DFT results

1. WMoGe2Si2 (space group P4mm, No. 99): optB86b-vdW density of states within about 0.4 eV of the Fermi level 0.191 states/eV per atom
2. VNbS4 (space group P-6m2, No. 187), neutral missing S atom (next to 3 V), 24-site supercell: LDA density of states within about 0.4 eV of the Fermi level 0.607 states/eV per atom, net spin moment of the cell 0.001 μB, largest spin moment on one atom 0.000 μB
3. Pt2SSe2Te (space group Pm, No. 6): PBE+D3(BJ) density of states within about 0.4 eV of the Fermi level 0.292 states/eV per atom
4. Ge7C (space group P-43m, No. 215), Si replacing C, 1 out of 4: PBEsol density of states within about 0.4 eV of the Fermi level 0.075 states/eV per atom
5. Ag3In (space group Cmmm, No. 65), Pt replacing Ag (site 2 of 2), +0.5% biaxial strain in the (110) plane, 1/24 doping: optB88-vdW density of states within about 0.4 eV of the Fermi level 0.302 states/eV per atom
6. Li2MnCoAs2 (space group P-4m2, No. 115), Sn replacing As, 12.5% Sn substitution: RPBE (remark: doubtful) density of states within about 0.4 eV of the Fermi level 0.513 states/eV per atom, spin polarisation near the Fermi level 7.28 %, net spin moment of the cell 7.346 μB, largest spin moment on one atom 2.689 μB
7. Fe2MoNi2 (space group C2/m, No. 12): LDA density of states within about 0.4 eV of the Fermi level 1.067 states/eV per atom, spin polarisation near the Fermi level -18.95 %, largest spin moment on one atom 2.267 μB
8. TaW2N3 (space group R32, No. 155), at a (0001) biaxial strain of +2%: revPBE density of states within about 0.4 eV of the Fermi level 0.467 states/eV per atom
9. ordered Si2.5Ge0.5C2 (space group Cm, No. 8), neutral interstitial Cu, 30-site supercell: WC density of states within about 0.4 eV of the Fermi level 0.076 states/eV per atom
10. WCuAl4 (space group Cmme, No. 67), Li replacing Cu, 1 out of 6: PBE density of states within about 0.4 eV of the Fermi level 0.431 states/eV per atom
11. YAg4In (space group F-43m, No. 216), neutral In antisite on the Ag site, 24-site supercell: PW91 (remark: doubtful) density of states within about 0.4 eV of the Fermi level 0.286 states/eV per atom
12. NbMoSSe3 (space group P3m1): optB86b-vdW (remark: doubtful) density of states within about 0.4 eV of the Fermi level 0.377 states/eV per atom
13. Sc2VN3 (space group P-3m1), Cd substituting for V, 1 in 4: optB88-vdW density of states within about 0.4 eV of the Fermi level 0.316 states/eV per atom
14. ordered Hf0.6Ti0.4N (space group R-3m, No. 166), Sn replacing Ti, 16.7% Sn substitution: rev-vdW-DF2 density of states within about 0.4 eV of the Fermi level 0.352 states/eV per atom
15. Si4Ge3C (space group P-43m), Ga substituting for Si, 1 in 16: PBE (remark: doubtful) density of states within about 0.4 eV of the Fermi level 0.169 states/eV per atom
16. CoNiCu2 (space group Cm, No. 8): PBE density of states within about 0.4 eV of the Fermi level 1.005 states/eV per atom, spin polarisation near the Fermi level -61.68 %, largest spin moment on one atom 1.726 μB